Computed values

PBEsol run on β-NaS, (11-20) face, film thickness 8.9 Å finished: surface energy = 0.42 J/m²
PBEsol run on B1 KI, (001) face, film thickness 7.0 Å finished: surface energy = 0.09 J/m² [experiment: surface energy = 0.139 J/m² ((001) face, extrapolated to 0 K, cleavage or contact angle)]